At the HSE06 hybrid DFT level, a K interstitial defect in 2H-MoS₂ in P6₃/mmc shows a K–S nearest-neighbour bond length for charge +1 of 2.65 Å.